Simulation summary

MoSi2 [No. 139], point defect Nb_Si by RPBE (remark: not checked against measurements) -> formation energy relative to that of Nb's most stable site (extreme Mo-rich limit, where a native defect costs no energy) 0.00 eV, formation energy relative to that of Nb's most stable site (extreme Si-rich limit, where a native defect costs no energy) 6.92 eV, formation energy relative to that of Nb's most stable site (chemical potentials midway between their two extremes) 2.90 eV
CoSi [No. 198], point defect Nb_Si by RPBE (remark: not checked against measurements) -> formation energy relative to that of Nb's most stable site (extreme Co-rich limit, where a native defect costs no energy) 0.00 eV, formation energy relative to that of Nb's most stable site (extreme Si-rich limit, where a native defect costs no energy) 0.57 eV, formation energy relative to that of Nb's most stable site (chemical potentials midway between their two extremes) 0.00 eV
NiSi [No. 62], point defect Nb_Si by RPBE (remark: not checked against measurements) -> formation energy relative to that of Nb's most stable site (extreme Ni-rich limit, where a native defect costs no energy) 0.00 eV, formation energy relative to that of Nb's most stable site (extreme Si-rich limit, where a native defect costs no energy) 2.71 eV, formation energy relative to that of Nb's most stable site (chemical potentials midway between their two extremes) 0.84 eV
NiAl [No. 221], point defect Nb_Ni by DFT (PBEsol) (remark: not checked against measurements) -> formation energy relative to that of Nb's most stable site (extreme Ni-rich limit, where a native defect costs no energy) 2.13 eV, formation energy relative to that of Nb's most stable site (extreme Al-rich limit, where a native defect costs no energy) 0.14 eV, formation energy relative to that of Nb's most stable site (chemical potentials midway between their two extremes) 1.14 eV
Al3Sc [No. 221], point defect Nb_Al by DFT (PBEsol) (remark: not checked against measurements) -> formation energy relative to that of Nb's most stable site (extreme Al-rich limit, where a native defect costs no energy) 2.82 eV, formation energy relative to that of Nb's most stable site (extreme Sc-rich limit, where a native defect costs no energy) 0.00 eV, formation energy relative to that of Nb's most stable site (chemical potentials midway between their two extremes) 1.13 eV